Simulation summary

[r2SCAN+rVV10] otherwise H-covered 4H-SiC(11-20), band of the bend of SiH bonded to three C (the highest in wavenumber of 3 such; one mode per cell) at the reacting site after the step SiH4(g) → SiH3* + H* (at two bonded surface atoms (bare Si and bare C)), 1.1 nm² cell (remark: the product may have lower forms): contribution of the assigned motion to the band = 66 %